Simulation summary

Ba₆AuN₂ [C2/m, No. 12] by r2SCAN+rVV10 => repeat distance per layer in the bulk 7.44 Å, shortest distance between atoms in adjacent layers 4.78 Å
Ge₂O₃(SO₄) [Pmn2₁, No. 31] by r2SCAN+rVV10 => repeat distance per layer in the bulk 5.63 Å, shortest distance between atoms in adjacent layers 2.91 Å
CuSO₃ [C2/m, No. 12] by r2SCAN+rVV10 => repeat distance per layer in the bulk 5.98 Å, shortest distance between atoms in adjacent layers 3.20 Å
Mn3GeS7 [P1] by r2SCAN+rVV10 => repeat distance per layer in the bulk 5.61 Å, shortest distance between atoms in adjacent layers 3.45 Å
UH₂Cl₂ [R-3m, No. 166] by r2SCAN+rVV10 => repeat distance per layer in the bulk 6.98 Å, shortest distance between atoms in adjacent layers 3.63 Å
PtNb8S20 [C2/m] by r2SCAN+rVV10 => repeat distance per layer in the bulk 7.37 Å, shortest distance between atoms in adjacent layers 3.22 Å
RbKFe₂P₂ [P4mm, No. 99] by r2SCAN+rVV10 => repeat distance per layer in the bulk 11.01 Å, shortest distance between atoms in adjacent layers 5.40 Å
CuAsBrCl₆ [P1, No. 1] by r2SCAN+rVV10 => repeat distance per layer in the bulk 5.91 Å, shortest distance between atoms in adjacent layers 3.17 Å
V4CTe5 [C2/m] by r2SCAN+rVV10 => repeat distance per layer in the bulk 8.29 Å, shortest distance between atoms in adjacent layers 3.68 Å
NbSe3 [P21/m] by r2SCAN+rVV10 => repeat distance per layer in the bulk 9.51 Å, shortest distance between atoms in adjacent layers 3.36 Å
PtSbS₄ [C2/m, No. 12] by r2SCAN+rVV10 => repeat distance per layer in the bulk 5.67 Å, shortest distance between atoms in adjacent layers 3.54 Å
NaNbCl6 [P21/c] by r2SCAN+rVV10 => repeat distance per layer in the bulk 9.36 Å, shortest distance between atoms in adjacent layers 3.53 Å
CuGeSe3 [P21/m] by r2SCAN+rVV10 => repeat distance per layer in the bulk 4.80 Å, shortest distance between atoms in adjacent layers 3.17 Å
Nb₃TeI₇ [P3m1, No. 156] by r2SCAN+rVV10 => repeat distance per layer in the bulk 6.95 Å, shortest distance between atoms in adjacent layers 3.79 Å
CaZrCl₆ [C2/m, No. 12] by r2SCAN+rVV10 => repeat distance per layer in the bulk 5.42 Å, shortest distance between atoms in adjacent layers 3.69 Å
C₂H₄CdIN₅ [P2₁/c, No. 14] by r2SCAN+rVV10 => repeat distance per layer in the bulk 6.66 Å, shortest distance between atoms in adjacent layers 2.66 Å
AgOs₂O₂Br₆ [Cm, No. 8] by r2SCAN+rVV10 => repeat distance per layer in the bulk 6.20 Å, shortest distance between atoms in adjacent layers 3.42 Å
TaPtSe5 [Cmcm] by r2SCAN+rVV10 => repeat distance per layer in the bulk 6.35 Å, shortest distance between atoms in adjacent layers 3.79 Å
TiNbTe₄ [P2/m, No. 10] by r2SCAN+rVV10 => repeat distance per layer in the bulk 6.76 Å, shortest distance between atoms in adjacent layers 3.89 Å
Fe₂VSe₄ [Cm, No. 8] by r2SCAN+rVV10 => repeat distance per layer in the bulk 6.46 Å, shortest distance between atoms in adjacent layers 3.58 Å
Ca₈SnN₂ [Immm, No. 71] by r2SCAN+rVV10 => repeat distance per layer in the bulk 5.93 Å, shortest distance between atoms in adjacent layers 4.01 Å
IrNb₉S₂₀ [P-1, No. 2] by r2SCAN+rVV10 => repeat distance per layer in the bulk 5.93 Å, shortest distance between atoms in adjacent layers 3.37 Å
AuGe₂S₂ [C2/m, No. 12] by r2SCAN+rVV10 => repeat distance per layer in the bulk 10.35 Å, shortest distance between atoms in adjacent layers 3.55 Å
TaTe2 [Pnma] by r2SCAN+rVV10 => repeat distance per layer in the bulk 6.76 Å, shortest distance between atoms in adjacent layers 3.72 Å
Sb₃PoBr₇ [Cm, No. 8] by r2SCAN+rVV10 => repeat distance per layer in the bulk 6.46 Å, shortest distance between atoms in adjacent layers 3.57 Å
MnPdTe₄ [C2/m, No. 12] by r2SCAN+rVV10 => repeat distance per layer in the bulk 5.47 Å, shortest distance between atoms in adjacent layers 3.46 Å
LuPS4 [P21/c] by r2SCAN+rVV10 => repeat distance per layer in the bulk 6.86 Å, shortest distance between atoms in adjacent layers 3.61 Å
Cr₂MoO₈ [Cmm2, No. 35] by r2SCAN+U+rVV10 => repeat distance per layer in the bulk 4.25 Å, shortest distance between atoms in adjacent layers 2.56 Å
SrFeP [P4/nmm, No. 129] by r2SCAN+rVV10 => repeat distance per layer in the bulk 9.16 Å, shortest distance between atoms in adjacent layers 4.55 Å
BaRhGa [P4/nmm, No. 129] by r2SCAN+rVV10 => repeat distance per layer in the bulk 8.00 Å, shortest distance between atoms in adjacent layers 4.41 Å
CoBrF [C2/m, No. 12] by r2SCAN+U+rVV10 => repeat distance per layer in the bulk 5.44 Å, shortest distance between atoms in adjacent layers 3.52 Å
Co₂NbS₃ [P2₁/m, No. 11] by r2SCAN+rVV10 => repeat distance per layer in the bulk 5.75 Å, shortest distance between atoms in adjacent layers 3.52 Å